DFT results

TaNb2VO10 (Cm), at 8 GPa; r2SCAN meta-GGA (remark: doubtful); mean electron effective mass 0.87 electron masses
TiMnO4 (P2_1/c), biaxially strained by +2% in the (001) plane; r2SCAN meta-GGA; mean electron effective mass 0.62 electron masses
β-krypton difluoride; rVV10 (remark: doubtful); mean electron effective mass 1.04 electron masses
RuAsSe (P2_1); HSE06 hybrid DFT (remark: doubtful); mean electron effective mass 2.11 electron masses